First-principles data

Q: What does B2GP-PLYP-D3(BJ)//ωB97X-D3(BJ) give for the OH⁺ + WCl₄ + 2e⁻ fragmentation channel of gas-phase WCl₄(OH) under electron impact (remark: not checked against measurements)?
A: The thermochemical threshold energy at 0 K is 16.53 eV.

Q: What does PBE0-D3(BJ)//ωB97X-D3(BJ) give for the gas-phase dissociative electron attachment e⁻ + AlPhCl → AlPh + Cl⁻ (remark: not checked against measurements)?
A: The thermochemical threshold energy at 0 K is 0.20 eV.

Task: estimate the PBE0-D3(BJ)//ωB97X-D3(BJ) result for the gas-phase dissociative ionization e⁻ + Zr(OMe)4(OH2) → Zr(OMe)4 + H2O⁺ + 2 e⁻ (remark: not checked against measurements).
Answer: thermochemical threshold energy at 0 K 12.75 eV

Q: What does B2GP-PLYP-D3(BJ)//ωB97X-D3(BJ) give for the gas-phase dissociative ionization e⁻ + SiMe2Ph → SiMePh + CH3⁺ + 2 e⁻ (remark: not checked against measurements)?
A: The thermochemical threshold energy at 0 K is 12.39 eV.

Task: estimate the B2GP-PLYP-D3(BJ)//ωB97X-D3(BJ) result for the gas-phase ion-pair dissociation e⁻ + GeHI₃ → GeHI₂⁺ + I⁻ + e⁻ (remark: not checked against measurements).
Answer: thermochemical threshold energy at 0 K 7.17 eV

Task: estimate the B2GP-PLYP-D3(BJ)//ωB97X-D3(BJ) result for the CH₂FCH + F⁺ + 2e⁻ channel in the electron ionization of gas-phase CH₂FCHF (parent molecule: 1,2-difluoroethyl radical) (remark: not checked against measurements; a ground state's spin is unsure).
Answer: thermochemical threshold energy at 0 K 22.53 eV

Task: estimate the ωB97M-V//ωB97X-D3(BJ) result for the dissociation of gas-phase YCl₃(OH₂) on electron capture into neutral Cl and a loose fragment complex of overall formula YCl₂(OH₂)⁻ (remark: not checked against measurements).
Answer: thermochemical threshold energy at 0 K 4.66 eV

Task: estimate the PBE0-D3(BJ)//ωB97X-D3(BJ) result for the gas-phase dissociative ionization e⁻ + GaMe2(OH2) → GaMe(OH2) + CH3⁺ + 2 e⁻ (remark: not checked against measurements).
Answer: thermochemical threshold energy at 0 K 11.53 eV

Q: What does PBE0-D3(BJ)//ωB97X-D3(BJ) give for electron attachment to an isolated Ru(PF₃)₂ molecule with dissociation into neutral Ru(PF₃) and the PF₃⁻ anion (remark: not checked against measurements; a ground state's spin is unsure)?
A: The thermochemical threshold energy at 0 K is 1.93 eV.

Task: estimate the B2GP-PLYP-D3(BJ)//ωB97X-D3(BJ) result for the gas-phase dissociative ionization e⁻ + ZnCl(OtBu) → ZnCl + OtBu⁺ (rearranged) + 2 e⁻ (remark: not checked against measurements).
Answer: thermochemical threshold energy at 0 K 9.51 eV

Task: estimate the ωB97M-V//ωB97X-D3(BJ) result for IrF₃⁻ formation by electron attachment to gas-phase IrF₃Cl with loss of a neutral chlorine atom (remark: not checked against measurements; a ground state's spin is unsure).
Answer: thermochemical threshold energy at 0 K -0.17 eV

Task: estimate the ωB97M-V//ωB97X-D3(BJ) result for the gas-phase dissociative ionization e⁻ + TeH(SiMe3) → Te(SiMe3) + H⁺ + 2 e⁻ (remark: not checked against measurements).
Answer: thermochemical threshold energy at 0 K 16.16 eV